Computed values

the gas-phase reaction SnCl2(AsH3) → SnCl2 + AsH3 / ωB97M(2)//PBE0-D3(BJ) (remark: not checked against measurements) / bond dissociation enthalpy at 298 K: 33.7 kJ/mol